[hybrid DFT (HSE06)] chalcopyrite copper thiogallate, B replacing Cu, 1 in 8 (remark: doubtful): calculated widest gap near the Fermi level = 1.241 eV; vs measured: undoped CuGaS2 (chalcopyrite, I-42d): band gap 2.43 eV (300 K)
[DFT (r2SCAN)] Al2C in P63/mmc, (10-10) surface, 13.5 Å film: density of states within about 0.2 eV of the Fermi level = 0.047 states/eV per atom
[r2SCAN+rVV10] SnTiHf2S8 in #10: calculated band gap = 0.60 eV
[DFT (r2SCAN)] GaMn6ZrGe5 in #187, Al replacing Ge (site 4 of 4), 1 in 15: lattice constant a = 5.097 Å, lattice constant c = 8.219 Å, mean distance from the doped site to its 8 nearest neighbours = 2.709 Å, change in volume per atom = 0.169 %